DFT results

Formula  Symmetry  Method  Total magnetic moment per atom [μ_B/atom]
C3PN3  R3c  r2SCAN+D4  0.00
Lu$_{2}$Ca$_{2}$S$_{5}$  Amm2, orthorhombic  r2SCAN+rVV10  0.00
Mn$_{2}$YO$_{5}$  Pbam, orthorhombic  r2SCAN+U  0.00
Mn$_{4}$MgSe$_{5}$  Cmcm, orthorhombic  r2SCAN+rVV10  0.00
Hg$_{2}$Cu$_{3}$S$_{2}$Cl$_{3}$  Imm2, orthorhombic  r2SCAN+rVV10  0.00
GaCuGeS$_{4}$  I$\bar{4}$, tetragonal  r2SCANh  0.00
YbBr$_{2}$  Pnma, orthorhombic  r2SCAN+rVV10  0.00
Mn$_{4}$LuSrP$_{4}$  P4/mmm, tetragonal  DFT-r2SCAN  0.00